| Crystal | Symmetry | System | Method | Remark | D(E) averaged from about 0.2 eV below to about 0.2 eV above E_F [states/eV per atom] |
|---|---|---|---|---|---|
| SrZnGa2 | Cmcm | (001) surface, 6.7 Å film | HSE06 hybrid DFT | doubtful | 0.305 |
| HfAuIn | I4/mmm, No. 139 | (110)-oriented surface, 7.2 Å film | HSE06 hybrid DFT | - | 0.375 |
| WNi3Zn2 | P4/mmm | (110) surface, 3.8 Å film | r2SCAN meta-GGA | - | 0.790 |
| ZrAu2Ga | Fm-3m, No. 225 | (110)-oriented surface, 4.6 Å film | TASK | - | 0.643 |
| Ag2Cu | P4/nmm | (101) surface, 8.2 Å film | HISS | - | 0.272 |
| MgScZn3 | Cmcm, No. 63 | (001)-oriented surface, 4.3 Å film | WC | - | 0.880 |
| Ti2MoNi | P4/mmm, No. 123 | (110)-oriented surface, 4.4 Å film | HSE06 hybrid DFT | - | 0.707 |
| TaW3 | Immm | (100) surface, 9.5 Å film | r²SCAN+rVV10+SOC | - | 0.653 |
| Ag5Al | P-62m | (10-10) surface, 4.3 Å film | DFT (PBEsol) | - | 0.335 |
| Sr2Ir | Fm-3m, No. 225 | (110)-oriented surface, 7.6 Å film | r2SCAN meta-GGA | - | 0.793 |
| NbCo | Pnma | (010) surface, 4.0 Å film | r²SCAN+rVV10 | - | 0.966 |
| Ti2Ru | I4/mmm, No. 139 | (100)-oriented surface, 7.6 Å film | BEEF-vdW | - | 1.045 |